{"compound": "TiSi₃C₄", "space_group": "Pmm2, orthorhombic", "system": "-0.5% (001) biaxial strain", "method": "GFN1-xTB (tight binding)", "V/N [Å³ per atom]": 11.3}